Q: What does HSE give for tetragonal LaMnOSb (P4/nmm, no. 129)?
A: The calculated least direct gap is 1.44 eV.

Task: estimate the r²SCAN result for cubic Be2RhTi (Fm-3m, no. 225).
Answer: volume 11.3 Å³ per atom

Experimentally, P3Pd (Im-3) has a density of 5.787 g/cm³ (x-ray).
Task: estimate the r²SCAN result for cubic P3Pd (Im-3, no. 204).
Answer: density 4.84 g/cm³, energy above competing phases 81 meV/atom, cohesive energy 3.86 eV/atom and states at Fermi level 0.48 per eV per atom

Task: estimate the Boltzmann equation in r2SCAN+rVV10, with Si's mass set to 118.7 result for rhombohedral Br2H2MgSi2 (R-3m, no. 166) (temperature: 300, mass of: Si, mass: 118.7).
Answer: mean lattice thermal conductivity at 300 K by the Boltzmann equation in r2SCAN, with one element's mass changed 3.94 W/(m K), lattice thermal conductivity in its best direction at 300 K by the Boltzmann equation in r2SCAN, with one element's mass changed 5.41 W/(m K), mean lattice thermal conductivity with one isotope of each element at 300 K by the Boltzmann equation in r2SCAN, with one element's mass changed 3.99 W/(m K), mean width of the phonons, as a share of their frequency, at 300 K by the Boltzmann equation in r2SCAN, with one element's mass changed 4.40 %, share of the lattice thermal conductivity that is tunnelling between modes at 300 K by the Boltzmann equation in r2SCAN, with one element's mass changed 8.00 % and share of the heat-carrying phonons' scattering that is by four-phonon collisions at 300 K by the Boltzmann equation in r2SCAN, with one element's mass changed 16.0 %

Q: What does HSE06 with spin-orbit coupling where it matters, averaged at 300 K, over all directions give for tetragonal Ag2GeMgO4 (I-4, no. 82)?
A: The mean hole mass in HSE06 is 3.27 mₑ.

Q: What does r²SCAN give for a (10-11)-oriented trigonal C3Sc2Ti surface (P-3m1, no. 164)?
A: The work function is 3.71 eV.

Q: What does r2SCAN+rVV10 give for orthorhombic ordered Sr2.5Ca0.5As2 (Fdd2, no. 43)?
A: The density is 4.13 g/cm³ and the cohesive energy is 3.75 eV/atom.

Task: estimate the HSE result for Sr4PtAs2 (I-42d).
Answer: calculated least direct gap 1.62 eV, density 5.53 g/cm³ and energy above competing phases 27 meV/atom